Simulation summary

With MACE-MPA-0 (machine-learned potential), we obtain for the (110) surface plane of rocksalt BaSe (space group Fm-3m, cubic) (9.3 Å thick) a surface energy of 0.58 J/m². With r2SCAN, we obtain for the (100) surface plane of WRuO4 (space group P-421m, tetragonal) (9.5 Å thick) (remark: doubtful: it includes the strain energy of another functional's geometry) a surface energy of 1.45 J/m².